Calculated properties

- trigonal Li₂PuAt₆ (space group P3̄1m, #162): r2SCAN+rVV10 net magnetic moment 0.00 μB/atom